Relaxed structures from a DFT study of GaEt3 adsorbed on amorphous Al2O3 with 7.2 F per nm²

They can include metastable forms and reference structures, such as a clean host or a free molecule. Learned potentials proposed many of the starting structures, and made any amorphous part.

A slab (Al36C6F8GaH21O53), relaxed in r2SCAN+rVV10 with the first 52 atoms held:
125
Lattice="10.3634 0 0 -0.0736 10.699 0 0 0 32" pbc="T T F"
H 0.559 4.656 5
H 9.607 0.713 5.199
H 5.632 10.403 5.731
O 0.467 5.129 5.829
O 9.748 10.666 5.761
H 9.216 6.821 6.071
O 5.081 10.394 6.52
H 5.85 3.325 6.611
H 1.074 0.032 6.696
O 8.667 6.339 6.703
O 9.895 2.857 6.856
O 7.309 9.059 6.923
O 7.394 1.112 7.008
O 5.21 2.731 7.013
O 2.407 3.369 7.13
Al 9.449 4.684 7.081
Al 1.776 5.05 7.104
O 2.843 6.349 7.106
Al 8.641 10.293 7.097
O 1.708 0.529 7.281
Al 1.059 2.227 7.485
Al 5.694 1.061 7.626
O 7.882 4.029 7.639
O 9.609 8.793 7.656
Al 8.473 2.212 7.85
Al 5.698 9.097 7.78
Al 8.071 7.673 7.858
O 3.776 9.044 8.201
Al 3.864 3.176 8.336
O 0.419 4.942 8.326
O 9.387 0.712 8.424
Al 3.141 7.388 8.432
O 4.031 1.361 8.509
O 6.329 7.542 8.528
Al 2.936 10.63 8.5
O 5.972 10.427 8.972
Al 6.879 4.149 9.114
O 0.801 2.328 9.245
O 5.134 4.168 9.174
Al 10.305 8.272 9.16
O 1.593 7.613 9.329
O 9.011 7.104 9.36
O 7.605 2.534 9.503
O 2.728 4.054 9.619
Al 0.226 0.58 9.739
O 4.096 6.629 9.674
Al 0.954 4.024 9.782
O 1.936 10.629 9.955
O 7.274 5.504 10.122
Al 5.875 6.843 10.183
O 9.971 9.604 10.252
Al 4.009 4.947 10.604
Al 8.883 5.934 10.685
Al 5.888 10.094 10.69
O 10.06 4.586 10.877
Al 8.119 1.858 11.05
Al 1.992 7.244 11.044
O 9.797 1.276 11.227
O 6.323 8.368 11.233
O 6.997 0.579 11.474
O 2.476 5.62 11.528
O 5.225 5.689 11.662
O 0.325 7.454 11.661
Al 2.595 10.448 11.685
O 4.454 10.577 11.661
Al 10.083 9.143 11.908
O 2.769 8.549 11.972
O 8.01 3.265 12.109
O 2.287 1.458 12.328
O 5.215 2.537 12.357
O 8.623 5.943 12.458
O 0.9 10.202 12.59
Al 0.436 1.22 12.748
Al 9.488 4.324 12.709
Al 5.742 0.707 12.936
F 0.35 3.018 12.96
Al 7.058 8.453 12.982
O 8.838 8.532 12.954
Al 3.601 2.347 13.077
Al 6.651 3.197 13.255
Al 2.228 5.223 13.269
Al 9.917 6.948 13.325
Al 5.119 5.994 13.378
O 0.516 5.427 13.481
O 3.164 3.871 13.66
Al 2.721 8.155 13.712
O 6.594 9.986 13.672
O 3.444 6.541 13.802
O 6.489 7.025 13.879
O 9.506 1.165 14.048
F 4.261 1.033 14.066
O 6.831 1.675 14.085
O 6.017 4.624 14.172
F 1.034 7.876 14.151
O 8.594 4.083 14.393
Al 7.921 0.365 14.631
Al 7.575 5.639 14.704
F 3.406 9.289 14.674
F 9.003 6.727 14.861
Al 9.379 2.635 15.125
F 0.46 3.042 15.823
F 8.247 9.901 15.755
H 2.347 4.97 15.863
H 4.199 6.871 16.145
F 8.299 1.824 16.168
H 5.848 2.051 16.173
Ga 5.421 4.574 16.252
C 4.114 5.959 16.737
H 7.849 7.789 16.665
H 4.258 2.464 16.786
C 5.321 2.72 16.846
H 8.405 5.331 16.801
C 2.677 5.435 16.793
C 7.351 5.654 16.767
H 1.969 6.233 17.037
H 6.218 7.48 17.202
C 7.24 7.11 17.259
H 2.566 4.659 17.553
H 6.984 4.991 17.573
H 4.435 6.245 17.746
C 5.831 2.564 18.281
H 6.909 2.723 18.339
H 7.57 7.201 18.296
H 5.638 1.556 18.655
H 5.349 3.26 18.975

A slab (Al36C6F8GaH21O53), relaxed in r2SCAN+rVV10 with the first 52 atoms held:
125
Lattice="10.3634 0 0 -0.0736 10.699 0 0 0 32" pbc="T T F"
H 0.559 4.656 5
H 9.607 0.713 5.199
H 5.632 10.403 5.731
O 0.467 5.129 5.829
O 9.748 10.666 5.761
H 9.216 6.821 6.071
O 5.081 10.394 6.52
H 5.85 3.325 6.611
H 1.074 0.032 6.696
O 8.667 6.339 6.703
O 9.895 2.857 6.856
O 7.309 9.059 6.923
O 7.394 1.112 7.008
O 5.21 2.731 7.013
O 2.407 3.369 7.13
Al 9.449 4.684 7.081
Al 1.776 5.05 7.104
O 2.843 6.349 7.106
Al 8.641 10.293 7.097
O 1.708 0.529 7.281
Al 1.059 2.227 7.485
Al 5.694 1.061 7.626
O 7.882 4.029 7.639
O 9.609 8.793 7.656
Al 8.473 2.212 7.85
Al 5.698 9.097 7.78
Al 8.071 7.673 7.858
O 3.776 9.044 8.201
Al 3.864 3.176 8.336
O 0.419 4.942 8.326
O 9.387 0.712 8.424
Al 3.141 7.388 8.432
O 4.031 1.361 8.509
O 6.329 7.542 8.528
Al 2.936 10.63 8.5
O 5.972 10.427 8.972
Al 6.879 4.149 9.114
O 0.801 2.328 9.245
O 5.134 4.168 9.174
Al 10.305 8.272 9.16
O 1.593 7.613 9.329
O 9.011 7.104 9.36
O 7.605 2.534 9.503
O 2.728 4.054 9.619
Al 0.226 0.58 9.739
O 4.096 6.629 9.674
Al 0.954 4.024 9.782
O 1.936 10.629 9.955
O 7.274 5.504 10.122
Al 5.875 6.843 10.183
O 9.971 9.604 10.252
Al 4.009 4.947 10.604
Al 8.88 5.941 10.703
Al 5.888 10.098 10.681
O 10.068 4.602 10.89
Al 8.13 1.843 11.047
Al 1.987 7.235 11.038
O 9.81 1.268 11.229
O 6.34 8.385 11.205
O 7.013 0.562 11.473
O 2.482 5.627 11.53
O 5.215 5.708 11.646
O 0.302 7.428 11.648
Al 2.603 10.427 11.69
O 4.461 10.554 11.664
Al 10.076 9.136 11.901
O 2.765 8.525 11.969
O 8.048 3.245 12.113
O 2.3 1.428 12.333
O 5.225 2.505 12.305
O 8.612 5.894 12.527
O 0.901 10.176 12.586
Al 9.558 4.269 12.711
Al 0.45 1.193 12.753
Al 5.749 0.7 12.941
F 0.421 2.994 12.941
Al 7.054 8.498 12.945
O 8.839 8.509 12.939
Al 3.619 2.334 13.053
Al 6.638 3.176 13.208
Al 2.264 5.228 13.271
Al 9.973 6.956 13.343
Al 5.129 5.949 13.382
O 0.551 5.425 13.469
O 3.234 3.889 13.58
Al 2.751 8.146 13.714
O 6.61 10.001 13.693
O 6.485 7.059 13.775
O 3.467 6.532 13.856
O 9.515 1.149 14.044
O 6.18 4.658 14.031
F 4.28 1.045 14.058
O 6.827 1.686 14.076
F 1.052 7.871 14.148
Al 7.68 5.652 14.264
O 8.714 4.081 14.398
F 3.376 9.369 14.596
Al 7.91 0.4 14.673
F 8.999 6.723 14.838
Al 9.408 2.613 15.141
F 8.259 9.832 15.734
F 0.503 2.935 15.84
H 6.75 6.551 16
F 8.295 1.726 16.121
H 5.44 8.799 16.086
H 5.786 0.62 16.442
H 7.752 5.15 16.608
H 4.142 0.097 16.744
C 7.229 6.084 16.878
C 5.564 9.228 17.087
C 5.098 10.684 17.091
H 9.124 7.104 17.169
H 6.375 5.763 17.478
H 10.171 10.494 17.474
C 8.124 7.091 17.604
H 4.918 8.631 17.744
Ga 7.437 8.967 17.659
H 5.241 0.421 18.091
C 9.935 10.252 18.514
H 8.094 0.568 18.577
H 8.26 6.76 18.639
H 0.002 9.268 18.718
C 8.424 10.267 18.76
H 0.176 0.274 19.141
H 8.216 10.047 19.814

A slab (Al36C6F8GaH21O53), relaxed in r2SCAN+rVV10 with the first 52 atoms held:
125
Lattice="10.3634 0 0 -0.0736 10.699 0 0 0 32" pbc="T T F"
H 0.559 4.656 5
H 9.607 0.713 5.199
H 5.632 10.403 5.731
O 0.467 5.129 5.829
O 9.748 10.666 5.761
H 9.216 6.821 6.071
O 5.081 10.394 6.52
H 5.85 3.325 6.611
H 1.074 0.032 6.696
O 8.667 6.339 6.703
O 9.895 2.857 6.856
O 7.309 9.059 6.923
O 7.394 1.112 7.008
O 5.21 2.731 7.013
O 2.407 3.369 7.13
Al 9.449 4.684 7.081
Al 1.776 5.05 7.104
O 2.843 6.349 7.106
Al 8.641 10.293 7.097
O 1.708 0.529 7.281
Al 1.059 2.227 7.485
Al 5.694 1.061 7.626
O 7.882 4.029 7.639
O 9.609 8.793 7.656
Al 8.473 2.212 7.85
Al 5.698 9.097 7.78
Al 8.071 7.673 7.858
O 3.776 9.044 8.201
Al 3.864 3.176 8.336
O 0.419 4.942 8.326
O 9.387 0.712 8.424
Al 3.141 7.388 8.432
O 4.031 1.361 8.509
O 6.329 7.542 8.528
Al 2.936 10.63 8.5
O 5.972 10.427 8.972
Al 6.879 4.149 9.114
O 0.801 2.328 9.245
O 5.134 4.168 9.174
Al 10.305 8.272 9.16
O 1.593 7.613 9.329
O 9.011 7.104 9.36
O 7.605 2.534 9.503
O 2.728 4.054 9.619
Al 0.226 0.58 9.739
O 4.096 6.629 9.674
Al 0.954 4.024 9.782
O 1.936 10.629 9.955
O 7.274 5.504 10.122
Al 5.875 6.843 10.183
O 9.971 9.604 10.252
Al 4.009 4.947 10.604
Al 8.876 5.945 10.699
Al 5.904 10.089 10.687
O 10.064 4.608 10.874
Al 8.138 1.84 11.036
Al 1.989 7.246 11.043
O 9.812 1.254 11.24
O 6.349 8.364 11.212
O 7.029 0.555 11.481
O 2.481 5.634 11.523
O 5.217 5.716 11.642
O 0.313 7.453 11.658
Al 2.606 10.428 11.693
O 4.471 10.545 11.668
Al 10.082 9.146 11.906
O 2.771 8.535 11.981
O 8.058 3.232 12.102
O 2.318 1.425 12.349
O 5.256 2.456 12.338
O 8.627 5.936 12.501
O 0.898 10.193 12.601
Al 9.543 4.302 12.692
Al 0.462 1.214 12.765
Al 5.744 0.686 12.946
F 0.414 3.008 12.88
Al 7.059 8.42 12.945
O 8.845 8.55 12.97
Al 3.638 2.325 13.072
Al 6.679 3.146 13.216
Al 2.269 5.226 13.263
Al 9.964 6.953 13.342
Al 5.144 5.922 13.381
O 3.265 3.897 13.545
O 0.56 5.433 13.467
O 6.616 9.953 13.649
Al 2.769 8.134 13.724
O 3.479 6.518 13.853
O 6.486 7.028 13.859
O 6.174 4.615 13.993
F 4.292 1.026 14.085
O 9.518 1.181 14.102
O 6.867 1.66 14.125
F 1.068 7.875 14.152
O 8.748 4.093 14.36
Al 7.933 0.307 14.503
Al 7.65 5.619 14.485
F 3.436 9.314 14.638
F 9.018 6.762 14.856
Al 9.506 2.69 15.151
F 0.725 2.956 15.579
F 8.147 10.238 15.937
H 6.607 4.832 16.047
F 8.523 2.42 16.514
H 8.403 5.206 16.457
H 5.45 2.544 16.617
C 7.345 5.306 16.696
H 7.103 7.503 16.799
C 6.932 6.6 17.392
H 5.872 6.575 17.649
H 6.641 0.567 17.695
C 5.691 2.531 17.687
Ga 7.318 3.601 17.911
H 4.905 0.516 17.987
H 0.058 3.883 18.025
C 5.816 1.089 18.183
H 4.86 3.041 18.186
H 7.483 6.729 18.327
H 9.766 5.437 18.534
C 9.956 4.411 18.861
H 5.999 1.052 19.259
C 8.673 3.718 19.324
H 8.886 2.702 19.668
H 0.338 4.464 19.659
H 8.242 4.244 20.182

A slab (Al36C6F8GaH21O53), relaxed in r2SCAN+rVV10 with the first 52 atoms held:
125
Lattice="10.3634 0 0 -0.0736 10.699 0 0 0 32" pbc="T T F"
H 0.559 4.656 5
H 9.607 0.713 5.199
H 5.632 10.403 5.731
O 0.467 5.129 5.829
O 9.748 10.666 5.761
H 9.216 6.821 6.071
O 5.081 10.394 6.52
H 5.85 3.325 6.611
H 1.074 0.032 6.696
O 8.667 6.339 6.703
O 9.895 2.857 6.856
O 7.309 9.059 6.923
O 7.394 1.112 7.008
O 5.21 2.731 7.013
O 2.407 3.369 7.13
Al 9.449 4.684 7.081
Al 1.776 5.05 7.104
O 2.843 6.349 7.106
Al 8.641 10.293 7.097
O 1.708 0.529 7.281
Al 1.059 2.227 7.485
Al 5.694 1.061 7.626
O 7.882 4.029 7.639
O 9.609 8.793 7.656
Al 8.473 2.212 7.85
Al 5.698 9.097 7.78
Al 8.071 7.673 7.858
O 3.776 9.044 8.201
Al 3.864 3.176 8.336
O 0.419 4.942 8.326
O 9.387 0.712 8.424
Al 3.141 7.388 8.432
O 4.031 1.361 8.509
O 6.329 7.542 8.528
Al 2.936 10.63 8.5
O 5.972 10.427 8.972
Al 6.879 4.149 9.114
O 0.801 2.328 9.245
O 5.134 4.168 9.174
Al 10.305 8.272 9.16
O 1.593 7.613 9.329
O 9.011 7.104 9.36
O 7.605 2.534 9.503
O 2.728 4.054 9.619
Al 0.226 0.58 9.739
O 4.096 6.629 9.674
Al 0.954 4.024 9.782
O 1.936 10.629 9.955
O 7.274 5.504 10.122
Al 5.875 6.843 10.183
O 9.971 9.604 10.252
Al 4.009 4.947 10.604
Al 8.881 5.942 10.701
Al 5.89 10.095 10.681
O 10.068 4.604 10.889
Al 8.131 1.84 11.044
Al 1.987 7.238 11.043
O 9.811 1.268 11.226
O 6.342 8.383 11.207
O 7.013 0.56 11.472
O 2.48 5.627 11.53
O 5.213 5.712 11.644
O 0.301 7.429 11.652
Al 2.601 10.424 11.689
O 4.459 10.549 11.661
Al 10.074 9.135 11.902
O 2.765 8.525 11.982
O 8.05 3.243 12.109
O 2.298 1.425 12.33
O 5.215 2.496 12.295
O 8.613 5.896 12.525
O 0.899 10.176 12.588
Al 0.45 1.195 12.75
Al 9.561 4.269 12.709
Al 5.74 0.694 12.938
F 0.427 2.998 12.933
O 8.838 8.509 12.942
Al 7.052 8.495 12.95
Al 3.614 2.331 13.052
Al 6.629 3.168 13.189
Al 2.262 5.226 13.272
Al 5.126 5.949 13.381
Al 9.973 6.961 13.355
O 0.549 5.428 13.473
O 3.228 3.884 13.581
Al 2.76 8.143 13.73
O 6.601 10 13.692
O 6.488 7.05 13.776
O 3.466 6.524 13.857
O 9.511 1.16 14.032
O 6.179 4.65 13.999
F 4.273 1.038 14.057
O 6.816 1.686 14.07
Al 7.675 5.65 14.223
F 1.056 7.872 14.151
O 8.714 4.088 14.396
F 3.429 9.328 14.633
Al 7.909 0.41 14.66
F 8.981 6.728 14.847
Al 9.407 2.62 15.136
F 8.276 9.818 15.679
F 0.505 2.935 15.833
F 8.298 1.721 16.107
H 5.936 7.943 16.064
H 7.582 5.847 16.318
H 0.326 9.308 16.347
H 5.835 5.457 16.468
H 6.026 0.393 16.632
C 6.649 6.059 16.884
C 6.35 7.55 16.998
H 9.778 7.147 17.33
C 0.389 9.081 17.414
H 1.395 8.69 17.608
Ga 7.819 8.786 17.576
C 5.898 0.221 17.708
H 5.551 7.677 17.738
C 9.656 8.104 17.846
H 5.02 10.185 17.796
H 6.892 5.617 17.854
H 0.309 10.035 17.941
H 5.525 1.162 18.124
H 7.944 0.524 18.368
C 7.109 10.44 18.388
H 9.765 7.879 18.914
H 6.907 10.244 19.448
